Compound, Symmetry, System, Theory, Result
tetragonal ordered GaSb0.8P0.2, "I-4, tetragonal", "temperature: 900, bands: hse06, carriers: electrons, doping: 19", perturbation theory (r2SCAN), ion-clamped dielectric constant passed to AMSET 14.2
L21 Mn2TiAl, -, -, revTPSS, largest local moment 1.79 μB; volume magnetization μ0M 0.68 T; abs(P(EF)) 89 %; energy by which FM order is favored over the best competing order 118 meV per magnetic atom
orthorhombic NaAl(CN2)2, "Pnnm, orthorhombic", -, B3LYP, calculated Eg 5.03 eV
BiSb, R-3m, -, r2SCAN+rVV10, magnetic moment 0.00 μB/atom
orthorhombic Tl2RuO4, "Pnma, orthorhombic", -, HSE06, calculated Eg 2.04 eV
monoclinic Ba4HgSi, "P2_1/m, monoclinic", -, PBEsol, incompressibility 20 GPa
orthorhombic LaY(BO3)2, "Pmn2_1, orthorhombic", -, "MPB, on r2SCAN with the gap of HSE06", short-wavelength limit of anomalous group-velocity dispersion in a waveguide 541 nm
TaRhGe, F-43m, "temperature: 300, grain: 20", r2SCAN+rVV10, "maximum directional lattice thermal conductivity at 300 K from the Boltzmann transport equation with r2SCAN 30.16 W m⁻¹ K⁻¹; Tr(κL)/3 of the isotopically pure material at 300 K (BTE, r2SCAN functional) 31.38 W m⁻¹ K⁻¹; 4ph scattering rate Γ_4ph normalised by the total rate for heat-carrying modes at 300 K (BTE with r2SCAN force constants) 2.5 %; mean free path above which phonons carry half of the heat at 300 K (Boltzmann transport, r²SCAN) 81.6 nm; κL along a at 300 K (BTE, r2SCAN) 30.16 W m⁻¹ K⁻¹; κL along b at 300 K (r2SCAN, phonon BTE) 30.16 W m⁻¹ K⁻¹"